DFT results

Ti$_4$AlSiC$_2$ (space group Pm, No. 6), under 20 GPa pressure / DFT-PBEsol / mean atomic volume: 12 Å³/atom